Simulation summary

Nb3Cu2Bi2 [I4/mmm] by r2SCAN meta-GGA => magnetic moment 0.0 μB per atom
ZrVC2 [R-3m] by r2SCAN meta-GGA => magnetic moment 0.0 μB per atom
V4O9 [C2/m] by r2SCAN+U+rVV10 (remark: the magnetic order is undecided) => magnetic moment 0.2 μB per atom
Cu16In8Al7ReS32 [P-4] by r2SCANh => magnetic moment 0.0 μB per atom
MnIn23As8Se23Br [Cm] by r2SCAN+rVV10 (remark: the magnetic order is undecided) => magnetic moment 0.1 μB per atom
wolframite-type MgWO4 [P2/c] by r2SCAN meta-GGA => magnetic moment 0.0 μB per atom
GeS2 [I-42d] by HSE06 hybrid DFT => magnetic moment 0.0 μB per atom
Mg6VO8 [Fm-3m] by r2SCAN+U (remark: the magnetic order is undecided) => magnetic moment 0.1 μB per atom
MnPd3 [P6_3/mmc] by r2SCAN meta-GGA => magnetic moment 1.3 μB per atom
Ti2Ga5Ge [Cmmm] by r2SCAN meta-GGA => magnetic moment 0.0 μB per atom
alpha-Cu3V2O8 by r2SCAN+U+rVV10 => magnetic moment 0.0 μB per atom
PbWO4 [P2_1/m] by HSE06 hybrid DFT => magnetic moment 0.0 μB per atom